Crystal & Space group & Method & Remark & ΔH_mix relative to UWB4 (Cmmm) and LaWB4 (Cmmm) [meV/atom] \\
\hline
LaUW2B8 & Amm2 & MS0 & doubtful: it includes the strain energy of another functional's geometry & 27.72 \\